Computed values

Q: What does r2SCAN give for the (101) facet of triclinic Pb15Zr16O45(TeO3) in P1, no. 1 (remark: perhaps lowered by a distortion)?
A: The surface formation energy is 0.9 J/m^2.

Task: estimate the r2SCAN+rVV10 result for a (0001)-oriented rhombohedral Sr6WO6F6 surface in R-3, no. 148.
Answer: surface formation energy 0.7 J/m^2

Task: estimate the r2SCAN+rVV10 result for a (010)-oriented monoclinic TiVO4 surface in P21/m, no. 11.
Answer: surface formation energy 0.9 J/m^2

Task: estimate the r2SCAN result for a (100)-oriented cubic LiTa3O3 surface in Pm-3m, no. 221.
Answer: surface formation energy 1.3 J/m^2

Q: What does r2SCAN give for a (210)-oriented cubic HfAuIn surface in F-43m, no. 216?
A: The surface formation energy is 1.8 J/m^2.

Q: What does r2SCAN give for a (112)-oriented orthorhombic BaCu6Si2 surface in Cmcm, no. 63?
A: The surface formation energy is 1.2 J/m^2.

Task: estimate the r2SCAN result for a (0001)-oriented rhombohedral Th3ZrO8 surface in R-3m, no. 166.
Answer: surface formation energy 0.9 J/m^2

Task: estimate the r2SCAN result for a (10-10)-oriented hexagonal Hf5Sn3 surface in P63/mcm, no. 193.
Answer: surface formation energy 1.6 J/m^2

Q: What does PBEsol give for a (201)-oriented cubic ordered Ti3In0.5Ga0.5 surface in Pm-3, no. 200?
A: The surface formation energy is 2.0 J/m^2.

Task: estimate the r2SCAN+D4 result for the (10-11) surface of LiTa2S6 in P-31m.
Answer: surface formation energy 0.2 J/m^2

Q: What does PBEsol give for a (120)-oriented orthorhombic Ti2TaO2N surface in Amm2, no. 38?
A: The surface formation energy is 2.1 J/m^2.

Q: What does r2SCAN give for a (110)-oriented orthorhombic Zn15PdTe15 surface in Pmm2, no. 25?
A: The surface formation energy is 0.6 J/m^2.

Task: estimate the r2SCAN+rVV10 result for a (10-11)-oriented hexagonal Nb3W2Si3C surface in P63/mcm, no. 193.
Answer: surface formation energy 2.8 J/m^2

Task: estimate the r2SCAN result for a (001)-oriented tetragonal AgInSn2Se2S4 surface in I41/amd, no. 141.
Answer: surface formation energy 0.3 J/m^2

Q: What does r2SCAN+rVV10 give for a (0001)-oriented hexagonal Ti2CBi surface in P63/mmc, no. 194?
A: The surface formation energy is 1.0 J/m^2.

Task: estimate the r2SCAN result for a (10-10)-oriented hexagonal-diamond Ge surface.
Answer: surface formation energy 1.0 J/m^2
In experiments on Ge (Fd-3m), the surface energy is 1.06 J/m² ({111} implied).